{"formula": "Zn₂Pt₅Ba₅", "sg": "C2/m, No. 12", "xc": "DFT (r2SCAN)", "heat of formation [eV atom⁻¹]": -0.7}
{"formula": "La2EuS4", "sg": "I-42d", "xc": "DFT (r2SCAN)", "unsigned quadrupole coupling constant (QCC) of Eu [MHz]": 142, "highest ν_NQR(Eu) [MHz]": 42.5, "principal EFG component Vzz at the S site [×10²¹ V/m²]": -1.32, "S-site field-gradient asymmetry parameter": 0.94, "unsigned quadrupole coupling constant (QCC) of S [MHz]": 2.22, "highest ν_NQR(S) [MHz]": 1.26}
{"formula": "Al₃Co₄Ta", "sg": "I4/mmm, No. 139", "xc": "DFT (r2SCAN)", "site-projected magnetic moment of Ta [μB]": -0.15, "site-projected magnetic moment of Co [μB]": 0.77}
{"formula": "Zn₄AuHf", "sg": "P6/mmm, No. 191", "xc": "DFT (r2SCAN)", "DOS(EF) (with SOC) [per eV per atom]": 0.35}
{"formula": "IrFeZn₂O₆", "sg": "P2₁/c, No. 14", "xc": "r2SCAN+U", "incompressibility [GPa]": 203}
{"formula": "ordered W₀.₁₈₇₅Mo₀.₈₁₂₅", "sg": "Amm2, No. 38", "xc": "DFT (r2SCAN)", "ε2 at 0.5 eV excluding the intraband (Drude) term": 20, "ε2 at 0.75 eV excluding the intraband (Drude) term": 21, "ε2 at 1 eV excluding the intraband (Drude) term": 21, "ε2 at 1.25 eV excluding the intraband (Drude) term": 18, "ε2 at 1.5 eV excluding the intraband (Drude) term": 21, "ε2 at 2 eV excluding the intraband (Drude) term": 31}
{"formula": "Ga₄Yb", "sg": "I4/mmm, No. 139", "xc": "DFT (r2SCAN)", "dip position in the reflection spectrum [nm]": 670, "R at the reflectance dip [%]": 56}
{"formula": "Zn₂IrMgBa", "sg": "P4/mmm, No. 123", "xc": "DFT (r2SCAN)", "Bader volume averaged over Ba sites [Å^3]": 29.3, "Bader volume averaged over Mg sites [Å^3]": 10.1, "Bader volume averaged over Ir sites [Å^3]": 37.8, "Bader volume averaged over Zn sites [Å^3]": 21.8}
{"formula": "Bi3Te2Se", "sg": "P-3m1", "xc": "r2SCAN+rVV10", "ε2 at 0.5 eV excluding the intraband (Drude) term": 14, "ε2 at 0.75 eV excluding the intraband (Drude) term": 14, "ε2 at 1 eV excluding the intraband (Drude) term": 14, "ε2 at 1.25 eV excluding the intraband (Drude) term": 14, "ε2 at 1.5 eV excluding the intraband (Drude) term": 17, "ε2 at 2 eV excluding the intraband (Drude) term": 34}
{"formula": "AmSb₅O₁₂", "sg": "R3̄m, No. 166", "xc": "DFT (r2SCAN)", "ab-plane effective electron mass [m_0]": 26, "electron effective mass along the c axis [m_0]": 22}
{"formula": "La3Ag4Sn2Ge2", "sg": "Immm", "xc": "DFT (r2SCAN)", "mean atomic volume [A^3/atom]": 24}
{"formula": "FeAl2Se3S", "sg": "P1", "xc": "DFT (r2SCAN)", "electron effective mass m* [m_0]": 6.10}